Computed values

Within PBE, trigonal Nb<sub>2</sub>TiC<sub>3</sub> (space group P-3m1) (on the lattice of Hf2TiC3) is found to have a calculated band gap of 0.00 eV. tetragonal BeZnSe<sub>2</sub> (space group P-4m2) was studied in PET-OMAD-S (machine-learned potential), where its bulk modulus equals 69 GPa. B4 zinc oxide (-1% biaxial strain in the (0001) plane) was studied in AM05, where its calculated band gap equals 0.78 eV. In experiments on unstrained ZnO (P63mc), the band gap is 3.3 eV (298 K). Within LDA (VWN), fluorite-type purple plague (at 2.5 GPa) is found to have a density of states within about 0.2 eV of the Fermi level of 0.301 states/eV per atom and a mean Fermi velocity of 10.88 10⁵ m/s.